Calculated properties

rev-vdW-DF2 run on conversion of MoNI3* and H* to MoNI2* and HI* on the mixed Mo–N termination of β-Mo2N(001) (remark: this method missed its lab check; the program warned about an electronic state; the barrier may be far too high, as the path may not begin at the reactant's lowest pose; no saddle, and the path may rise further) finished: energy barrier of the proposed pathway from the isolated adsorbed reactants = 3.03 eV
ωB97M-V//ωB97X-D3(BJ) run on gas-phase dissociative ionization e⁻ + GeEt → Ge + C2H5⁺ + 2 e⁻ (remark: not checked against measurements; an atom's spin-orbit lowering may be too small) finished: 0 K thermochemical threshold energy = 10.42 eV
RPBE//r2SCAN+rVV10 run on bare Co(0001), inhibitor layer of bis(dimethylamino)dimethylsilane (bound by SiMe2(NMe2)2 → SiC6H17N2* + ½ H2), 1.47 nm² cell (remark: r2SCAN+rVV10 missed its lab check on layers' densities and losses; another form might fill its gaps) finished: saturation coverage, until sites run out or further molecules gain over 0.5 eV less than the first = 0.7 molecules per nm²
HSE06 run on monoclinic HfO2 in P21/c, Zr on Hf's site, in its lowest form at each charge (remark: the supercell may bias an open shell's anisotropy; not checked against measurements) finished: sensitivity of the defect formation energy to biaxial tensile strain in the (001) plane, charge state -1, electron chemical potential at the VBM = -74 meV/%, strain coefficient of the formation energy for uniaxial stress along [100], tension positive, charge state q = -1, EF = VBM = -68 meV/%
PBEsol ΔSCF on r2SCAN+rVV10 geometries run on gaseous trifluoroacetylacetone (enol) (Htfac), O atom (bonded to H and C; donating an H bond to O), in the isolated-molecule limit finished: O 1s core-electron binding energy (CEBE) relative to vacuum after calibration to a single measured line = 539.59 eV, shift in O 1s core ionisation energy relative to oxygen attached to 2 H in H2O gas = -0.31 eV
r2SCAN ΔSCF run on beta-Si3N4, Ge_Si–v_N, charge +1, on the N site with 3 Si at 1.73 to 1.74 Å, atom: N with 2 Si at 1.71 to 1.74 Å and 1 Ge at 1.89 Å, 1.9 Å from the defect (remark: such values missed their lab check) finished: ΔEB(N 1s) relative to the same site in the perfect lattice = 0.08 eV, N 1s XPS chemical shift vs. the mean of all nitrogen sites in the defect-free crystal = 0.18 eV, initial-state N 1s binding-energy shift with respect to the corresponding site in the pristine crystal = 0.45 eV, final-state contribution to the N 1s core-level shift relative to the same site in the perfect crystal = -0.37 eV
a collision-limit estimate on r2SCAN-D4//PBE0-D3(BJ) run on gas-phase reaction Ta(CF3)Cl4 → TaCl4 + CF3 (remark: not checked against measurements) finished: upper-limit estimate of log10(k∞ / s⁻¹) at T = 200 °C = -2.5, upper-limit estimate of log10(k∞ / s⁻¹) at T = 300 °C = 1.2, upper-limit estimate of log10(k∞ / s⁻¹) at T = 400 °C = 3.8
DD-r2SCAN run on monoclinic ZrO2 in No. 14, C_O–N_O, minimum-energy configuration at every charge state (remark: not checked against measurements) finished: (3+/2+) thermodynamic transition level above the valence band edge = 3.29 eV, pressure coefficient of the (+3/+2) transition level relative to the valence band maximum = -9 meV/GPa, pressure coefficient of the depth of the (+3/+2) charge transition level below the conduction band edge = 11 meV/GPa
r²SCAN run on low-density a-InGaZnO4 (ρ = 5.24 g/cm³), In atom (with a share of the trapped electrons; neighbours O at 2.10, 2.20 and 2.29 Å; nearest metal In at 2.74 Å; 4.5 Å from the defect) at interstitial H (charge -1; as a hydroxyl; nearest metals Zn at 2.6 Å, In at 2.7 Å, In at 2.7 Å, Ga at 3.0 Å and Ga at 3.3 Å) (remark: such values missed their lab check, which had only other elements; a learned potential made the glass; metals trap two of the electrons, and in HSE06 such forms are almost never as stable as charge +1; includes a lasting rearrangement of the glass) finished: ¹¹⁵In nuclear quadrupole coupling constant (C_Q) = -424 MHz, electric field gradient asymmetry parameter = 0.24
harmonic transition-state theory on r2SCAN+rVV10//rev-vdW-DF2 run on reaction RhCl(PF3)2* + Al* → Rh(PF3)2* + AlCl* on the Rh(111) surface (remark: the same calculation in rev-vdW-DF2 missed its lab check on barriers; a lower minimum than the products' lies just after the saddle; the slab's lower magnetic state isn't used) finished: log10 of the backward rate constant in site⁻¹ s⁻¹ at 300 °C and unit coverages = 5.8
LAK on r2SCAN geometries run on amorphous In-Zn-O with In:Zn = 2:1, In atom (bonded to 6 O at 2.05 to 2.42 Å), pristine, quenched model 1 (remark: such values missed their lab check, which had only other elements; a learned potential made the glass) finished: ¹¹⁵In nuclear quadrupole coupling constant (C_Q) = -326 MHz
rev-vdW-DF2 run on BH3 adsorbed on Mo(111) (remark: this method missed its lab check) finished: adsorbate binding energy (negative = attractive) = -2.84 eV